non-spin-polarized r²SCAN+rVV10//rev-vdW-DF2 in VASP predicts that MoI3(ads) → MoI2(ads) + I(ads) on the Mo(111) surface (remark: the same calculation in rev-vdW-DF2 missed its lab check; these minima needn't be the lowest) has a ΔE‡_fwd relative to the local minimum adjoining the TS on the reactant side of 0.383 eV and a reverse Ea from the product-side minimum next to the TS of 0.031 eV.